r²SCAN gives orthorhombic Sn6Nb6Y (space group Immm, #71) a Nb–Nb nearest-neighbor distance of 2.89 Å, a nearest-neighbour bond length d(Nb–Sn) of 2.91 Å and a nearest-neighbour bond length d(Y–Sn) of 3.14 Å.